Calculated properties

| Formula | Symmetry | System | Functional | Remark | Classical barrier for electron capture at charge state +2 (configuration-coordinate diagram) [eV] |
|---|---|---|---|---|---|
| monoclinic hafnia | P21/c, no. 14 | interstitial carbon atom (C_i), μ_tot(q = +2) = 0 μB, μ_tot(q = +1) = 1 μB | HISS | from an extrapolated curve; such barriers missed their lab check, and real ones can be far lower | 0.28 |